DFT-r2SCAN gives the Rh_Au⁰ defect in cubic Nb6RhAu (space group No. 200) (32-atom cell) an average nearest-neighbor outward relaxation at the defect site of -0.030 angstrom and a maximum change in position of a host atom of 0.030 angstrom.
DFT-r2SCAN gives the V_Ga⁰ defect in hexagonal IrZnGa (space group No. 189) (27-atom cell) an average nearest-neighbor outward relaxation at the defect site of -0.059 angstrom and a maximum change in position of a host atom of 0.197 angstrom.
DFT-r2SCAN gives the In_Au⁰ defect (site 3 of 7) in orthorhombic Au12CuIn3 (space group No. 38) (32-atom cell) an average nearest-neighbor outward relaxation at the defect site of 0.021 angstrom and a maximum change in position of a host atom of 0.153 angstrom.
DFT-r2SCAN predicts that the V_In⁰ defect in tetragonal CaAg5In (space group No. 119) (28-atom cell) has an average nearest-neighbor outward relaxation at the defect site of -0.065 angstrom and a maximum change in position of a host atom of 0.173 angstrom.